DFT results

## BaMnSb2 (I4/mmm, #139), +1% biaxial strain in the (001) plane
r2SCAN results
magnetic moment: 0.00 μ_B/atom

## ordered Sn0.75Ge0.25Te2 (P2/m, #10)
PBE+D3 results
computed energy band gap: 0.00 eV